Simulation summary

- NO adsorbed on the clean m-ZrO₂(-111) surface, molecular adsorbate, areal density 0.75 nm⁻²: r2SCAN+rVV10 shortest bond from adsorbate N to surface Zr 2.50 Å, largest change in N-O bond length on adsorption -0.004 Å